DFT results

DFT-LDA predicts that a neutral Li interstitial in TiPtSi (Pnma) (24-atom cell) has a computed gap between filled and empty levels of 0.000 eV. DFT (PBEsol) gives a neutral Co-on-Ge antisite (site 1 of 4) in Co3NiGe8 (C2) (36-atom cell, from the pure elements) a formation energy of 1.3 eV. PBEsol+SOC gives Mn_Cu in CuSbTe (Pnma) (substituted fraction x = 1/8) (remark: doubtful: the moment doesn't fit the electron count, so bands are partly filled on this k-mesh) a net spin moment of the cell of 4.399 μB, a largest spin moment on one atom of 3.921 μB and a largest orbital moment on one atom, in size of 0.027 μB. PET-MAD-S 1.6 (machine-learned potential) predicts that a (100)-oriented ZrYGe surface (P4/nmm) (d_slab = 8.3 Å) has a surface energy of 1.6 J/m². HSE06 hybrid DFT predicts that a (010)-oriented AlInTe3 surface (P21/c) (d_slab = 16.2 Å) (remark: doubtful: the cells may differ in a second way, such as a distortion that only some of them made, so their differences needn't come from the stated change) has a computed band gap of 1.6 eV. r2SCAN meta-GGA predicts that He_i[0] in Al2MnV (P4/mmm) (simulation box of 32 atoms) (remark: doubtful) has a density of states within about 0.4 eV of the Fermi level of 0.487 states/eV per atom, a spin polarisation near the Fermi level of -11.66 %, a net spin moment of the cell of 24.07 μB and a largest spin moment on one atom of 3.067 μB. MN15 gives ordered AlP0.875As0.125 (Amm2) a computed widest gap near the Fermi level of 3.351 eV and a computed gap between filled and empty levels of 3.351 eV. WC predicts that GaBa2AsP (Pmmn) (remark: doubtful: it includes the strain energy of another functional's geometry) has a formation energy of -0.9 eV per atom. DFT (PBEsol) predicts that Ce substituting for Nb (4-fold site) in γ-Nb4N3 (I4/mmm) (5% Ce) has a density of states within about 0.4 eV of the Fermi level of 0.469 states/eV per atom. DFT (PBEsol) predicts that a (110)-oriented orthorhombic NiGe surface (Pnma) (d_slab = 8.7 Å) has a density of states within about 0.2 eV of the Fermi level of 0.456 states/eV per atom. r2SCAN meta-GGA gives B_C (site 2 of 3) in Al2VTi3C2 (P-3m1) (x_B = 8.33%) a density of states within about 0.4 eV of the Fermi level of 0.425 states/eV per atom. mBEEF predicts that Sb substituting for As in Nb2BAs (P63/mmc) (1 in 8) has a density of states within about 0.4 eV of the Fermi level of 0.293 states/eV per atom. AM05 predicts that a (110)-oriented GaCoTi2 surface (P4/mmm) (d_slab = 9.8 Å) has a work function of 3.7 eV. HSEsol gives a (110)-oriented FeSc2Mg surface (P4/mmm) (d_slab = 6.6 Å) a density of states within about 0.2 eV of the Fermi level of 0.712 states/eV per atom. DFT (PBEsol) gives Al4CuAg2 (Imm2) a lowest optical phonon at the zone centre (negative if imaginary) of 55.99 cm⁻¹. HISS gives the (001) surface of ZrIr (Cmcm) (8.6 Å film) a work function of 4.3 eV. DFT (PBEsol) gives a neutral Si vacancy (site 4 of 6) in SnGe3Si6 (Cm) (30-atom cell) (remark: doubtful: the moment doesn't fit the electron count, so bands are partly filled on this k-mesh) a net spin moment of the cell of 0.666 μB and a largest spin moment on one atom of 0.081 μB. HSE06 hybrid DFT gives a (10-10)-oriented Ga2NiBa surface (R-3m) (d_slab = 7.2 Å) (remark: doubtful: it includes the strain energy of another functional's geometry) a surface energy of 0.9 J/m². PBEsol+D3(BJ) gives Al2Mg2Se3Te2 (P-3m1) a volume of 24 Å³ per atom. DFT (PBEsol) gives F_O (site 2 of 3) in Y4S3O4 (Amm2) (substituted fraction x = 1/12) (remark: doubtful) a net spin moment of the cell of 1 μB and a largest spin moment on one atom of 0.155 μB. SevenNet-0 (machine-learned potential) predicts that V_Sn[0] in SnIn3Cu4 (Pmm2) (relative to the pure elements, supercell of 32 atoms) has a formation energy of 1.0 eV. HSEsol gives Co7Ti4Ge6 (Im-3m) a density of states within about 0.4 eV of the Fermi level of 0.575 states/eV per atom. rMS-RPBEl gives WMoSiGe3 (Cm) a density of states within about 0.4 eV of the Fermi level of 0.200 states/eV per atom. rev-vdW-DF2 predicts that Co3Ta2 (Fdd2) has a density of states within about 0.4 eV of the Fermi level of 0.896 states/eV per atom.